r²SCAN+D3(BJ) run on MgAl2Nb6C3 (Cm, No. 8), ordered Cm structure with 33% unlike-atom pairs finished: cell volume per atom = 14.8 Å3/atom
HSE06 run on K4Cd4As2BiSb (I4mm, No. 107), -3.6% biaxial strain in (110), no Poisson relaxation finished: computed energy gap = 0.60 eV
PBEsol run on CaRu4Sb12 skutterudite (remark: without LO-TO splitting) finished: highest phonon wavenumber at q = 0 (without LO–TO splitting) = 227 1/cm
r2SCAN run on Y2Hg2In (P4/mbm, No. 127), under biaxial strain of -3% in the (100) plane finished: cell volume per atom = 24.8 Å3/atom